First-principles data

crystal, symmetry, case, theory, remark, result
Si3As4, P-43m, -, PBE, -, isotropic aggregate V_P 5.151 km/s; S-wave velocity of the polycrystalline material 3.069 km/s; Debye temperature derived from elastic moduli 360.4 K
Sn2SiGeO8, Immm, -, WC, doubtful: it includes the strain energy of another functional's geometry, mixing energy relative to SnSiO4 and SnGeO4 in the Cmmm structure 2.807 meV atom⁻¹
HfVSe4, P21/c, "(001) surface, 6.0 Å film", PBEsol, -, computed VBM–CBM gap 0.00 eV
ruthenium metal (Ru), -, "(0001) thin film, ~13 Å thick, outermost Ru replaced by Fe", PBEsol, -, electronic density of states near the Fermi level (within about 0.2 eV) 1.375 states/eV per atom; spin polarization near the Fermi level -34.85 %; max. atomic spin moment m_s 2.550 μ_B
FeCo3B2, "Fmm2, orthorhombic", "(110) face, film thickness 7.3 Å", PBE, -, specific surface energy 2.57 J m⁻²
germania (GeO2), -, "(001) thin film, ~7 Å thick, outermost Ge replaced by Ti", PBE, -, ⟨d_NN⟩ 1.872 Å; thickness d from the bottommost to the topmost atom 5.889 Å; nearest-neighbor distance between a substituted site and the rest of the film 1.845 Å
CdZnSn2O6, "R3, rhombohedral", "neutral Cd-site vacancy, 40 atoms/cell", PBE, -, net spin magnetic moment per cell 2 μ_B; max. atomic spin moment m_s 0.198 μ_B
platinum(IV) sulfide (PtS2), "P-3m1, trigonal", "two-dimensional structure, 2-layer slab", HSE06, -, ionization energy 6.02 eV
Ba2Ca5, "C2/m, monoclinic", -, PBEsol, -, electronic density of states near the Fermi level (within about 0.2 eV) 1.367 states/eV per atom
MgZnSnO4, "Imma, orthorhombic", -, PBEsol, -, electron effective mass 0.22 m₀
CuInSnO4, "Imma, orthorhombic", -, PBEsol, -, electronic density of states near the Fermi level (within about 0.4 eV) 0.233 states/eV per atom; max. atomic spin moment m_s 0.004 μ_B
pyrite-type nickel disulfide, "Pa-3, cubic", "neutral Ni antisite on the S site, 24 atoms/cell", PBEsol, -, electronic density of states near the Fermi level (within about 0.4 eV) 0.738 states/eV per atom